TASK gives a C dangling bond (backed by three Si, a C adatom over a second-layer C) near the interface of nitrided SiO2 on the polar faces of 4H-SiC (0.4 Å into the amorphous SiO2 from interface 1, the Si face, (0001), of 4H-SiC against nitrided SiO2) (remark: one site in one model; shallow levels aren't counted) a stable charge state in the p-type limit (E_F at the top of the 4H-SiC valence band) of 1 e and a lowest-formation-energy charge state at the 4H-SiC conduction band minimum of -1 e. PBEsol predicts that polar orthorhombic (Pca21) Hf0.5Zr0.5O2 with Sc on 6.25% of the cation sites and compensating vacancies on 1.56% of the O sites ((001) film, ε_xx = ε_yy = 0%, single SQS cell (Hf15Zr15Sc2O63)) (remark: not checked against measurements) has a tr(ε^S)/3 (static, relative) of 24.0, a static dielectric constant perpendicular to the film plane at constant strain of 25.2, an average ion-clamped dielectric constant ε_∞ of 5.28, an ε_aa(0) at fixed strain, a being the long axis of 21.0, a static dielectric constant along b at fixed strain of 25.7 and a static dielectric constant along the polar c axis at fixed strain of 25.2. r²SCAN gives near-interfacial oxygen vacancy in the Al2O3/Al0.25Ga0.75N(0001) system (Ga-face (0001) Al0.25Ga0.75N/amorphous Al2O3 interface 1, 1.1 Å on the a-Al2O3 side, bonded to 2 Al + 1 Ga) (remark: one site in one model; a metastable level in HSE06; a lower structure may be missing; the same calculation in HSE06 missed its lab check) a Fermi level position above the Al0.25Ga0.75N VBM where the stable charge state changes between +2 and +1 of 1.92 eV. optB88-vdW//rev-vdW-DF2 predicts that Rh(CH2CHCH2)(CO)2 on Si-terminated RhSi(011) in the MnP structure, indexed with b < a < c (remark: the same calculation in rev-vdW-DF2 missed its lab check) has an adsorption energy E_ads (negative = bound) of -2.73 eV and a formation energy ΔE_f with respect to solid rhodium and gaseous CH4, H2O and H2 of 4.71 eV. HSE06 ΔSCF on r²SCAN+rVV10 geometries gives a C atom (bonded to 3 C and Ru; one of 2 alike) of intact adsorbed Ru(EtCp)2 on ZrO2(-111) (monoclinic, clean surface) (at a coverage of 0.75/nm²) (remark: its lab check passed, but had no case like this) a C 1s binding energy (referenced to the vacuum level of the adsorbate-free surface, calibrated to one measured line) of 290.21 eV. B2GP-PLYP-D3(BJ)//ωB97X-D3(BJ) predicts that electron-impact ion-pair formation from gas-phase HfCl2I giving HfCl2⁺ and I⁻ (remark: not checked against measurements) has a thermodynamic energy threshold E_thr at 0 K of 8.34 eV. ωB97X-D3(BJ) predicts that an intermediate of the gas-phase ligand exchange TaCl5 + Al(N(CH3)2)3 → Ta(N(CH3)2)Cl4 + Al(N(CH3)2)2Cl (singlet, with both the old and the new bonds) has a separation of the aluminum and chlorine atoms between which the reaction forms a bond of 2.28 Å and an Al–Cl Mayer BO (bond made in the reaction) of 0.63. r²SCAN gives an O atom (bonded to 1 In, 1 Ga and 1 Zn; 2.95 Å from the defect) at an O vacancy holding one H (charge -1; as H on metal; the missing O was bonded to 2 In and 1 Ga; nearest metals Ga at 1.8 Å, In at 1.8 Å, In at 2.0 Å, Ga at 3.2 Å and Ga at 3.2 Å) in amorphous oxide with a metal composition of In:Ga:Zn = 1:3:2 (remark: not checked against measurements; a learned potential made the glass; it may ionize in a larger cell; metals trap two of the electrons, and in HSE06 such forms are almost never as stable as charge +1; without the cell's charged background, about 0.2 eV higher per unit of positive charge; with the core hole its sign may differ) an initial-state O 1s core-level shift (CLS) from the mean O binding energy in the defect-free film of -0.24 eV and a ΔE_B(O 1s, initial state) with respect to the same site in the defect-free cell of 0.12 eV. a collision-limit estimate on ωB97M-V//PBE0-D3(BJ) predicts that the gas-phase reaction BH2(OH) → BH(OH) + H (remark: not checked against measurements) has an upper-limit estimate of log10(k_∞ / s⁻¹) at T = 200 °C of -31.7, an upper-limit estimate of log10(k_∞ / s⁻¹) at T = 300 °C of -23.2 and an upper-limit estimate of log10(k_∞ / s⁻¹) at T = 400 °C of -17.3. LAK on r²SCAN geometries predicts that an In atom (bonded to 5 O at 2.04 to 2.40 Å) in amorphous oxide with a metal composition of In:Ga:Zn = 2:1:2 (no defects, quench #4) (remark: such values missed their lab check, which had only other elements; a learned potential made the glass) has a ¹¹⁵In C_Q of 254 MHz. optB88-vdW//r²SCAN+rVV10 predicts that MoO2Cl2 adsorbed on a full inhibitor layer of benzotriazole (bound by benzotriazole + NH2* → C6H4N3* + NH3; 3.4 per nm²) on amorphous Si3N4 with 4.3 NH2 and 4.3 NH per nm² (1.16 nm² cell) (remark: not checked against measurements; one patch of a glass that a learned potential made; the slab has a lower form) has a non-dissociative adsorption energy (negative if bound) of -0.87 eV. HISS predicts that oxygen vacancy near the a-HfO2/a-Al2O3 interface (1.7 Å from interface 2 in a-HfO2, coordinated by 1 Al and 2 Hf, E_F at the a-HfO2 VBM, chemical potential referenced to O2 molecules) (remark: one site in one model; not converged with the cell's size; not checked against measurements) has a formation energy, charge state -1 of 12.47 eV.